Simulation summary

[LAK + Boltzmann transport with a constant mean free path] Cs7O in P-6m2, r2SCAN structure (remark: the same calculation in r2SCAN missed its lab check): ordinary Hall effect (OHE) coefficient in a weak a-axis magnetic field at 295 K (negative for electrons) = -21.3 ×10⁻¹⁰ m³/C, initial slope dρ_H/dB of the ordinary Hall resistivity at 295 K for B ∥ c (negative if electron-like) = -0.277 ×10⁻¹⁰ m³/C, directional mean of the ordinary Hall coefficient for ωcτ ≪ 1 at 295 K (RH < 0 for electrons) = -14.3 ×10⁻¹⁰ m³/C